Calculated properties

Compound; System; Functional; Remark; Result
Cu_5 on unpassivated Si(100) p(2×2) (buckled-dimer reconstruction); lowest-energy structure found, unreacted with the surface; GGA-PBEsol; "the same calculation in r2SCAN+rVV10 missed its lab check; an atom lies within the surface; rests on an intact structure that is metastable against reacting with the surface"; energy to remove one atom from the cluster as an isolated adatom 0.42 eV
a 6-atom Sn cluster on hydroxylated α-Al2O3(0001), with 15.3 bridging OH per nm²; lowest form found, unreacted with the surface; rev-vdW-DF2; "the same calculation in r2SCAN+rVV10 missed its lab check; may include a change of the surface itself"; energy to remove one atom from the cluster as an isolated adatom 2.27 eV
zinc cluster (n = 3) on a bare TiN(111) substrate with an titanium-terminated surface; lowest-energy structure found, unreacted with the surface; r2SCAN+rVV10; "this method missed its lab check; the program warned about an electronic state; the slab's magnetism may be an artefact"; energy to remove one atom from the cluster as an isolated adatom 0.22 eV
a 3-atom Ta cluster on monolayer WS2; lowest form found, unreacted with the surface; rev-vdW-DF2; "the same calculation in r2SCAN+rVV10 missed its lab check; a much lower form may have been missed; rests on an intact structure that is metastable against reacting with the surface"; energy to remove one atom from the cluster as an isolated adatom 4.73 eV
a 5-atom Ru cluster on bare α-MoO3(010); lowest form found, unreacted with the surface; r2SCAN+rVV10; "this method missed its lab check; an atom lies within the surface; may include a change of the surface itself"; energy to remove one atom from the cluster as an isolated adatom 0.36 eV
supported Mn_5 cluster on a single layer of MoS2; lowest-energy structure found, unreacted with the surface; rev-vdW-DF2; "the same calculation in r2SCAN+rVV10 missed its lab check; rests on an intact structure that is metastable against reacting with the surface"; "energy to remove one atom from the cluster as an isolated adatom 1.31 eV; splitting energy into 3-atom + 2-atom adsorbed clusters 1.94 eV"
Cu_6/β-Si3N4(0001) (bare surface); lowest-energy structure found, unreacted with the surface; rev-vdW-DF2; "the same calculation in r2SCAN+rVV10 missed its lab check; the program warned about an electronic state; the surface is metastable, as it has a lower form"; energy to remove one atom from the cluster as an isolated adatom 0.16 eV
a 5-atom Mo cluster on monolayer MoSe2; lowest form found, unreacted with the surface; rev-vdW-DF2; "the same calculation in r2SCAN+rVV10 missed its lab check; rests on an intact structure that is metastable against reacting with the surface"; "energy to remove one atom from the cluster as an isolated adatom 3.78 eV; splitting energy into 3-atom + 2-atom adsorbed clusters 4.13 eV"